Simulation summary

Crystal	Symmetry	Functional	Result
InSnF5	Immm	r2SCAN meta-GGA	electrons per atom (filled shells, In 5s) 0.4; band centre from the valence band top (filled shells, In 5s) -6.67 eV; electrons per atom (filled shells, In 5p) 0.6; band centre from the valence band top (filled shells, In 5p) -4.83 eV; electrons per atom (filled shells, Sn 5s) 1.9; band centre from the valence band top (filled shells, Sn 5s) -3.33 eV
PuLaN2I	#11	r2SCAN meta-GGA	electrons per atom (filled shells, Pu 5f) 5.0; band centre from the valence band top (filled shells, Pu 5f) -1.31 eV; electrons per atom (filled shells, N 2p) 3.7; band centre from the valence band top (filled shells, N 2p) -2.39 eV; electrons per atom (filled shells, I 5p) 5.3; band centre from the valence band top (filled shells, I 5p) -3.66 eV